Simulation summary

Mg2TaN3 (Cmc2_1) by HSE06 with spin-orbit coupling -> density-of-states mass of the n side's electrons 1.23 mₑ, calculated excess of its least direct gap over that gap 0.17 eV
Cs2PbO2 (P-1) by HSE06 with spin-orbit coupling -> density-of-states mass of the n side's electrons 0.89 mₑ, calculated excess of its least direct gap over that gap 0.00 eV
BiPtSbO6 (P-31c) by HSE06 with spin-orbit coupling -> density-of-states mass of the n side's electrons 2.45 mₑ, calculated excess of its least direct gap over that gap 0.05 eV
Rb2PbO2 (P-1) by HSE06 with spin-orbit coupling -> density-of-states mass of the n side's electrons 0.89 mₑ, calculated excess of its least direct gap over that gap 0.00 eV
ilmenite NaSbO3 by HSE06 with spin-orbit coupling -> density-of-states mass of the n side's electrons 0.42 mₑ, calculated excess of its least direct gap over that gap 0.16 eV
LiCl (P6_3mc) by HSE06 with spin-orbit coupling -> density-of-states mass of the n side's electrons 0.52 mₑ, calculated excess of its least direct gap over that gap 0.00 eV
Ca2ZnN2 (I4/mmm) by HSE06 with spin-orbit coupling -> density-of-states mass of the n side's electrons 4.25 mₑ, calculated excess of its least direct gap over that gap 0.32 eV
ZnInAsSe (R3m) by HSE06 with spin-orbit coupling -> density-of-states mass of the n side's electrons 0.12 mₑ, calculated excess of its least direct gap over that gap 0.00 eV
Mg2GaSbN4 (Pmn21) by HSE06 with spin-orbit coupling -> density-of-states mass of the n side's electrons 0.23 mₑ, calculated excess of its least direct gap over that gap 0.00 eV
rutile SnO2 (P42/mnm) by HSE06 with spin-orbit coupling -> density-of-states mass of the n side's electrons 0.24 mₑ, calculated excess of its least direct gap over that gap 0.00 eV
α-Ga2O3 (R-3c) by HSE06 with spin-orbit coupling -> density-of-states mass of the n side's electrons 0.28 mₑ, calculated excess of its least direct gap over that gap 0.25 eV
BiSb3S6 (P21/m) by HSE06 with spin-orbit coupling -> density-of-states mass of the n side's electrons 0.68 mₑ, calculated excess of its least direct gap over that gap 0.09 eV
ZnBe2Te3 (Cc) by HSE06 with spin-orbit coupling -> density-of-states mass of the n side's electrons 1.11 mₑ, calculated excess of its least direct gap over that gap 0.55 eV
BaSe3 (P-42_1m) by HSE06 with spin-orbit coupling -> density-of-states mass of the n side's electrons 0.88 mₑ, calculated excess of its least direct gap over that gap 0.08 eV